Calculated properties

1. Hf2PbSi3N8 (Pm): DFT (PBEsol) (remark: doubtful: it includes the strain energy of another functional's geometry) mixing energy relative to Pb3Si3N8 and Hf3Si3N8 in the P-6 structure 1.653 meV per atom
2. HfPb2Si3N8 (Pm): SevenNet-l3i5 (machine-learned potential) (remark: doubtful: the cell and its end members may not have kept one structure) mixing energy relative to Pb3Si3N8 and Hf3Si3N8 in the P-6 structure -8.468 meV per atom